Simulation summary

Si(111) with top-site Cl termination (one Cl per top Si atom) and 0.9 F per nm² substituted for Cl, removal of one surface atom as SiF(g), surface area of 1.15 nm² per cell by rev-vdW-DF2//r²SCAN+rVV10 (remark: not checked against measurements; an upper bound) => E_removal (easiest site found, any ligands from the surface) 5.57 eV
hydroxylated anatase-phase TiO2(001), 4.7 terminal OH per nm², after adsorbing 3.1 HF per nm², removal of one surface atom as H2O(g), surface area of 1.28 nm² per cell by HSE06//r²SCAN+rVV10 (remark: not checked against measurements; an upper bound) => E_removal (easiest site found, any ligands from the surface) 0.65 eV
(-111) surface of monoclinic HfO2, bare at first, after ligand exchange of 5.3 O per nm² at a ratio of 2 Br per O, removal of one surface atom as HfBr4(g), surface area of 1.31 nm² per cell by rev-vdW-DF2//r²SCAN+rVV10 (remark: not checked against measurements; a rebuilt layer, which a real surface needn't reach; an upper bound) => E_removal (easiest site found, any ligands from the surface) 2.23 eV
AlN(10-10) slab, initially bare, with Cl surface coverage of 13.0 atoms per square nanometre, removal of one surface atom as AlCl3(g), surface area of 0.93 nm² per cell by HSE06//r²SCAN+rVV10 (remark: not checked against measurements; a rebuilt layer, which a real surface needn't reach; an upper bound) => E_removal (easiest site found, any ligands from the surface) 0.49 eV
initially bare Si0.5Ge0.5(100), with buckled dimers (p(2×2)), after adsorbing 9.8 Br per nm², removal of one surface atom as SiBr4(g), surface area of 1.23 nm² per cell by rev-vdW-DF2//r²SCAN+rVV10 (remark: not checked against measurements; a rebuilt layer, which a real surface needn't reach; an upper bound; one random arrangement of the alloy) => E_removal (easiest site found, any ligands from the surface) 0.46 eV
initially bare Al(111), after adsorbing 3.6 Br per nm², removal of one surface atom as AlBr(g), 0.83 nm² cell by r²SCAN+rVV10 (remark: not checked against measurements; an upper bound) => E_removal (easiest site found, any ligands from the surface) 2.32 eV
wurtzite-phase ZnO(0001), hydroxylated at 5.6 bridging OH per nm², with a subsequently adsorbed load of 1.8 HCl per nm², removal of one surface atom as ZnCl2(g), surface area of 1.08 nm² per cell by HSE06//r²SCAN+rVV10 (remark: not checked against measurements; a rebuilt layer, which a real surface needn't reach; an upper bound; the polar slab has an unscreened field) => E_removal (easiest site found, any ligands from the surface) 4.21 eV
initially bare a-InGaZnO4 with 12.0 HF adsorbed per nm², removal of one surface atom as GaF3(g), surface area of 1.16 nm² per cell by HSE06//r²SCAN+rVV10 (remark: not checked against measurements; a rebuilt layer, which a real surface needn't reach; an upper bound; one patch of a glass that a learned potential made) => E_removal (easiest site found, any ligands from the surface) 3.04 eV
F adsorbed on clean Mo(100), coverage 10.1 nm⁻², removal of one surface atom as MoF6(g), surface area of 0.79 nm² per cell by RPBE//r²SCAN+rVV10 (remark: not checked against measurements; an upper bound; r2SCAN+rVV10's magnetism here may be an artefact) => E_removal (easiest site found, any ligands from the surface) 6.44 eV
Br adsorbed on clean Cu(100), coverage 11.8 nm⁻², removal of one surface atom as CuBr2(g), surface area of 1.01 nm² per cell by rev-vdW-DF2//r²SCAN+rVV10 (remark: not checked against measurements; a rebuilt layer, which a real surface needn't reach; an upper bound) => E_removal (easiest site found, any ligands from the surface) 1.66 eV
initially bare amorphous Al2O3, after adsorbing 7.2 HCl per nm², removal of one surface atom as AlCl3(g), 1.11 nm² cell by r²SCAN+rVV10 (remark: not checked against measurements; a rebuilt layer, which a real surface needn't reach; an upper bound; one patch of a glass that a learned potential made) => E_removal (easiest site found, any ligands from the surface) 2.20 eV